First-principles data

PBEsol gives Th2MnN3 [C2/m] a volume of 13.9 Å³ per atom.